First-principles data

Compound	Case	Theory	Remark	Result
substitutional Pt on the Cu site in amorphous Cu50Zr50	site average	RPBE on r²SCAN geometries	the same calculation in r2SCAN missed its lab check; a learned potential made the glass; some hops end in hardly any well; sites were chosen for an easy hop of the host's atom	difference in vacancy-mediated diffusion activation energy from Cu self-diffusion, taken as barrier difference less vacancy binding energy 0.08 eV
beta-Si3N4 (10-10) (clean surface)	Zn atom (bonded to 2 C, and to 2 N of the surface) of intact adsorbed ZnEt2, areal coverage of 0.76 per square nanometer	HSE06 ΔSCF on r²SCAN+rVV10 geometries	not checked against measurements; at best metastable, as a reacted form is lower	core-level shift ΔE_B of Zn 2p3/2 referenced to Zn bonded to 2 C in isolated DEZ molecules -2.78 eV
amorphous Ga-Zn-O with Ga:Zn = 2:1	Zn atom (bonded to 4 O; 3.13 Å from the defect) at interstitial H (charge -1; as H on metal; nearest metals Ga at 1.6 Å, Ga at 2.7 Å, Zn at 3.0 Å, Zn at 3.0 Å and Ga at 3.1 Å)	r2SCAN	such values missed their lab check; a learned potential made the glass; usually not the lowest form at this charge	⁶⁷Zn quadrupolar coupling constant C_Q -22.5 MHz; asymmetry parameter η of the electric field gradient tensor 0.58
P63mc InN containing 2.0×10²¹ cm⁻³ of C_In substitutional defects (6.25% of In sites)	periodic array of neutral dopants, at the undoped r2SCAN lattice, site symmetry m	r2SCAN	not checked against measurements; the host is distorted throughout the cell	difference in Fermi level depth in the conduction band (with SOC minus without, undoped host, rigid bands, equal electron count) -0.002 eV